Simulation summary

Formula & System & Theory & Remark & Longest F-Si bond length within the adsorbate [Å] \\
\hline
adsorbed SiF$_{4}$ on Si-terminated Mo$_{3}$Si(110) carrying 14.8 pre-adsorbed F per nm² & supercell area of 1.35 nm² & rev-vdW-DF2 & the surface itself rearranges; the layer rearranges into a lower form than its reference; may include a further rebuilding of the surface & 1.58 \\